{"formula": "HfSi4C5", "sg": "R3m", "xc": "PET-OMat-S (machine-learned potential)", "enthalpy of formation [eV/atom]": -0.15}